Computed values

compound, symmetry, system, functional, remark, result
InN2Ti3, P6_3/mmc, pressure: 16 GPa, PBEsol, -, electronic density of states near the Fermi level (within about 0.4 eV) 0.471 states/eV per atom
FeNb4Ta3, P4/mmm, AFM stacking of FM (110) layers, OFR2, -, electronic density of states near the Fermi level (within about 0.4 eV) 1.131 states/eV per atom; maximum atom-resolved spin moment 1.182 μ_B
Au8Zn3, C2/m, -, AM05, -, electronic density of states near the Fermi level (within about 0.4 eV) 0.250 states/eV per atom
Ag2Au7In2, C2/m, -, PBEsol, -, electronic density of states near the Fermi level (within about 0.4 eV) 0.316 states/eV per atom
In3Rh, P4_2/mnm, pressure: 2 GPa, r2SCAN, -, electronic density of states near the Fermi level (within about 0.4 eV) 0.285 states/eV per atom
In2Ru, P4/mmm, -, PBEsol, -, electronic density of states near the Fermi level (within about 0.4 eV) 0.482 states/eV per atom; Voigt–Reuss–Hill shear modulus 61.14 GPa; isotropic Young's modulus in the Voigt–Reuss–Hill (VRH) scheme 156.4 GPa; VRH Poisson's ratio 0.279; polycrystalline P-wave velocity 4.753 km/s; polycrystalline transverse sound velocity 2.631 km/s
CuTaTe5, Cmcm, -, LDA, doubtful, electronic density of states near the Fermi level (within about 0.4 eV) 0.402 states/eV per atom
As3SnZn2, Cm, ordered Imm2 structure, r2SCAN, -, electronic density of states near the Fermi level (within about 0.4 eV) 0.387 states/eV per atom; E − E(Cc ordering) 0.660 meV per atom
MnB4, Immm, spins parallel, BEEF-vdW, -, electronic density of states near the Fermi level (within about 0.4 eV) 0.162 states/eV per atom; near-EF spin polarization -11.20 %; maximum atom-resolved spin moment 0.579 μ_B
AlCo2Zr, P4/mmm, P4/mmm atomic arrangement with 67% mixed pairs, PBEsol, -, electronic density of states near the Fermi level (within about 0.4 eV) 0.634 states/eV per atom; near-EF spin polarization 14.30 %; maximum atom-resolved spin moment 0.410 μ_B; E − E(Fm-3m ordering) 92.86 meV per atom
NbSe8Ti3, P-3m1, -, r2SCAN+rVV10, -, electronic density of states near the Fermi level (within about 0.4 eV) 0.385 states/eV per atom
Ga2MnNiSr, C2, -, PBEsol, -, electronic density of states near the Fermi level (within about 0.4 eV) 0.729 states/eV per atom; near-EF spin polarization -23.72 %; maximum atom-resolved spin moment 2.823 μ_B